{"formula": "rhombohedral CsGeBr3", "sg": "R3m", "case": "Ag substituting for Ge (AgGe), 1 of 7 replaced", "xc": "PBE", "substitutional energy [eV]": 1.20}
{"formula": "full-Heusler AlFe2Nb", "case": "(110)-oriented surface, 8.4 Å thin film", "xc": "PBE", "remark": "doubtful", "workfunction [eV]": 4.46}
{"formula": "Al2Cu3", "sg": "C2/m", "xc": "PBEsol", "N(E) within ~0.2 eV of E_F [states/eV per atom]": 0.200}
{"formula": "Cr2Nb2CN", "sg": "P4mm", "case": "(110)-oriented surface, 6.4 Å thin film", "xc": "MACE-MPA-0 (machine-learned potential)", "surface energy σ [J/m2]": 2.06}